Calculated properties

Formula & Space group & Case & Method & Remark & Surface energy [J/m2] \\
\hline
monoclinic Ti2Pd5 & C2/c, monoclinic & (001) slab, slab thickness = 7.1 Å & HSE06 & doubtful: it includes the strain energy of another functional's geometry & 1.73 \\